formula & space group & system & method & remark & result \\
\hline
amorphous Ga-Zn-O with Ga:Zn = 1:5 & - & Ga atom (bonded to 4 O; 3.70 Å from the defect) at interstitial H (charge -1; as H on metal; nearest metals Zn at 1.6 Å, Zn at 1.7 Å, Zn at 2.5 Å, Zn at 3.0 Å and Ga at 3.0 Å) & r²SCAN & not checked against measurements; a learned potential made the glass; usually not the lowest form at this charge; includes a lasting rearrangement of the glass; without the cell's charged background, about 0.2 eV higher per unit of positive charge; with the core hole its sign may differ & initial-state gallium 1s core-electron binding energy minus its mean value in the film without defects -0.13 eV; defect-induced initial-state shift in the Ga 1s binding energy of the same atom 0.09 eV \\
amorphous Ta$_{3}$N$_{5}$ network & - & reaction Ta-N + CH3OH → Ta-OCH3 + H-N of one molecule with one Ta-N bond, single reaction site picked for a low TS: breaking bond 1.98 Å, first shell of attacked Ta 5 N, first shell of leaving N 3 Ta, angles to the bond at leaving atom 95° and 159° & r2SCAN on r2SCAN+rVV10 geometries & barely checked against measurements; a learned potential made the glass; other bonds change too; probably about 0.2 eV too low, to judge by coupled cluster on molecules; the search is unsure in glasses with a metal; includes the molecule's move from another atom, where it may react more easily; the attacked bond doesn't fully break & activation energy relative to the molecule's lowest-energy state next to the bond 0.52 eV \\
aqueous conversion of [CoI2(H2O)4] (octahedral, quartet) to [CoI2(H2O)2] (tetrahedral, quartet) & - & equation balanced using liquid H2O & r2SCAN-D4/SMD//B3LYP-D4 with no outer waters & not checked against measurements & standard Gibbs energy difference (products − reactants) at 25 °C -7.2 kJ/mol \\
amorphous Ga-Zn-O with Ga:Zn = 2:1 & - & O atom (bonded to 1 Ga and 2 Zn at 1.85 to 1.95 Å), quenched sample no. 7, free of defects & r2SCAN with semicore states & such values missed their lab check; a learned potential made the glass; the sign means little, as η is near 1 & ¹⁷O C_Q -5.18 MHz \\
zinc substituting for hafnium near the interface of amorphous HfO$_{2}$ on amorphous InGa$_{3}$Zn$_{2}$O$_{8}$ & - & at a depth of 0.1 Å in amorphous InGa$_{3}$Zn$_{2}$O$_{8}$ from interface 1, 6-fold coordinated by O & TASK & one site in one model; a metastable level in HSE06; the glass itself may hold the carrier; includes a wider rearrangement of the stack; not converged with the cell's size; its depth differs with its charge; the same calculation in HSE06 missed its lab check & E(-1/-2) − E$_{V}$, with E$_{V}$ of amorphous InGa$_{3}$Zn$_{2}$O$_{8}$ 0.97 eV \\
Ge-Si bond oxidation by H$_{2}$O$_{2}$ + NH$_{3}$ in water (SiGe, cluster model GeH(SiH$_{3}$)$_{2}$-SiH$_{3}$) & - & stepwise oxidation mechanism, with 3 additional explicit waters, etchant as a preformed complex at 1 M & ωB97M-V/C-PCM//B3LYP-D4 & this method missed its lab check; the change with temperature is unreliable; ωB97M-V's barriers for Ge and SiGe are far above those from measured etch rates & decadic logarithm of the Eyring–Polanyi rate per bond in s⁻¹ at 80 °C with the pre-formed etchant complex at 1 mol dm⁻³ -1.0 \\
clean Au(100) surface after uptake of 11.9 Cl atoms/nm² & - & 1.34 nm^2 surface supercell & r2SCAN+rVV10 & a rebuilt layer, which a real surface needn't reach & initial mean Bader charge on lifted surface Au with 2 bonds to added Cl -0.05 e; average Bader atomic charge after the modification, for lifted surface Au bonded to 2 of the added Cl 0.41 e; mean interatomic distance r(Au–Au) in the intact back bonds before the surface is modified, for a lifted surface Au that goes on to bind 2 added Cl 2.901 Å; final (post-modification) average length of the surviving Au–Au back bonds of a lifted surface Au that has gained 2 Cl from the added atoms 3.235 Å \\
rutile GeO2 & P42/mnm & As on Ge's site next to N on O's site, charge 0, Cs symmetry, local vibrational mode: the only one & PBEsol at r2SCAN's lattice & its lab check passed, but had no case like this & wave number within the harmonic approximation 952 1/cm \\